Simulation summary

DFT (LDA) run on RhNiP (100) surface [P4/nmm], 5.2 Å film finished: ionization potential = 5.28 eV